| compound | system | method | remark | result |
|---|---|---|---|---|
| clean Si(001)-2×1 | band of the antisymmetric deformation of SiH3 bonded to Ge (2 modes per cell) at the reacting site after the step SiH4(g) → SiH3* + H* (at neighbouring atoms of two dimers in one row (bare Si and bare Ge)), 2.4 nm² cell | r2SCAN+rVV10 | the product may have lower forms | intensity-weighted band centre (harmonic) 937 1/cm; harmonic frequency of the deuterated isotopologue (D replacing H) 672 1/cm |
| a-Al2O3 with a surface OH coverage of 7.2 per nm² | reaction OH* + triazole → C2H2N3* + H2O (triazole = 1,2,4-triazole), A = 1.11 nm², P = 10 Pa | transition-state theory on HSE06-D3(BJ)//r2SCAN+rVV10 | r2SCAN+rVV10 missed its lab check on sticking probabilities; a lower path may exist; includes a surface proton's move; one patch of a glass that a learned potential made; other bonds change too; the slab has a lower form | Arrhenius activation energy for reaction from the adsorbed state (250 °C) 1.07 eV; lg(k/s⁻¹) for the reaction starting from the adsorbed state, 250 °C 1.8 |
| (101)-oriented α-cristobalite SiO2 with a single-silanol surface concentration of 4.9 × 10¹⁴ cm⁻² | adsorbed product of the step O-MoCl2(OH)2* + H2O → O-MoCl(OH)3* + HCl (earlier: MoCl5 binds at O-H and loses Cl as HCl, then H2O replaces the grafted group's Cl with OH, releasing HCl (twice)), surface concentration Γ = 0.61 nm⁻² | r2SCAN on r2SCAN+rVV10 geometries | the product may have lower forms | ΔE_vac relative to the adsorbate-free surface 0.38 eV |
| reaction Rh(acac)(CO)2* → Rh(CO)2* + acac* on Rh(111) precovered with 10.2 O per nm² | 1.57 nm² cell, acac: acetylacetonate | r2SCAN+rVV10//rev-vdW-DF2 | the same calculation in rev-vdW-DF2 missed its lab check on clean surfaces' barriers; a lower path may have been missed; any barrier to entering the layer is left out; the slab's lower magnetic state isn't used | ETS relative to the gas-phase reactant -1.14 eV |
| amorphous In-Zn oxide (In:Zn = 1:5) | Zn atom (bonded to 3 O and 1 H; to 4 O without the defect; 1.72 Å from the defect) at an O vacancy holding one H (charge +1; as H on metal; the missing O was bonded to 4 Zn; nearest metals Zn at 1.9 Å, Zn at 2.0 Å, Zn at 2.0 Å, Zn at 2.8 Å and Zn at 3.1 Å) | LAK on r2SCAN geometries | such values missed their lab check; a learned potential made the glass | ⁶⁷Zn NQCC (C_Q) 14.3 MHz |
| gaseous WF5(SH)⁻ | doublet, anion of: pentafluoro(sulfanyl)tungsten | ωB97X-D3(BJ) | - | charge on the W atom from Hirshfeld population analysis (HPA) 0.61 e; minimum Hirshfeld charge on a single F atom -0.31 e; most positive fluorine Hirshfeld atomic charge -0.23 e; Hirshfeld partial charge of the hydrosulfido ligand -0.26 e; Hirshfeld spin population on the W atom 0.78; minimum Hirshfeld atomic spin population ρs(F) 0.00 |
| O-site N dopant in a-In2O3 | EF = EC, relative to ½N2 and ½O2, O site with In neighbors at 2.15, 2.17, 2.20 and 2.33 Å in the pristine host | DD-PBE0 | a learned potential made the glass; not checked against measurements, and a related check on crystals missed; one site in one model | ΔEf (charge +1) 5.50 eV; ΔEf (charge -1) 3.83 eV |
| reaction GaCl2(NH2)(g) + e⁻ → GaCl(NH2)(g) + Cl⁻(g) | - | r2SCAN-D4//ωB97X-D3(BJ) | not checked against measurements | minimum energy thermochemically required for the reaction at 0 K 0.72 eV |